Within PBE+U, manganese substituting for lithium (site 1 of 2) in Li2TaNbO6 (space group R3, no. 146) (1 out of 8) (remark: doubtful: the moment doesn't fit the electron count, so bands are partly filled on this k-mesh) is found to have a M_tot per cell of 4.897 μB and a largest local magnetic moment (spin contribution) of 4.543 μB.

The (010) facet of In2BrI (space group Amm2, no. 38) (4.6 Å thick film) was studied in PET-MAD-S 1.6 (machine-learned potential), where its surface energy per unit area equals 0.12 J/m2.

Within PBE+D3(BJ), a 2D sheet of shcherbinaite (vanadium(V) oxide) (2 layers thick) is found to have an IP of 8.81 eV.

Within BLYP, the (010) facet of PtPdGe2 (space group Pmc21, no. 26) (6.1 Å thick film) is found to have a near-Fermi-level density of states (DOS, window half-width ≈ 0.2 eV) of 0.476 states/eV per atom.

Ge2ZrTiO8 (space group P2) was studied in MACE-MPA-0 (machine-learned potential), where its volume equals 12.1 A^3/atom.

Within GGA-PBE, the (11-20) facet of GaAl2AsSb2 (space group P3m1, no. 156) (4.3 Å thick film) is found to have an IP of 5.16 eV.

Within DFT-LDA, Cs2Mg2Br2ClI3 (space group Pm, no. 6) (remark: doubtful: it includes the strain energy of another functional's geometry) is found to have a ΔE_mix vs. Pm Cs2Mg2Br3I3 and Pm Cs2Mg2Cl3I3 of 2.244 meV per atom.

The (001) facet of alpha-PbO2-type germania (space group Pbcn, no. 60) (4.8 Å thick film) was studied in SevenNet-0 (machine-learned potential), where its surface energy per unit area equals 0.57 J/m2.

A neutral Zn vacancy in LaPd2Zn (space group P63/mmc) (32-atom cell) was studied in GGA-PBE, where its near-Fermi-level density of states (DOS, window half-width ≈ 0.4 eV) equals 0.459 states/eV per atom.

AgCu2Al3 (space group P2/m, no. 10) was studied in EAM (force field) (remark: doubtful: it relaxed to a cell whose proportions differ from the given one's by over 8%), where its polycrystalline shear modulus in the Voigt-Reuss-Hill approximation equals 38.33 GPa, its modulus of elasticity (Hill average) equals 103.7 GPa, its Hill-averaged Poisson ratio equals 0.352, its speed of sound (longitudinal, polycrystalline) equals 5.428 km/s, its transverse elastic wave velocity in the polycrystal equals 2.591 km/s and its θD from the mean sound velocity equals 349.4 K.

The (100) facet of HfTiN (space group Pmn21, no. 31) (4.7 Å thick film) was studied in GGA-PBEsol, where its work function φ equals 3.56 eV.

Within GGA-PBE, the (010) facet of SnGeN2 (space group Ima2, no. 46) (11.7 Å thick film) is found to have a computed lowest direct band-gap energy E_dir of 1.107 eV.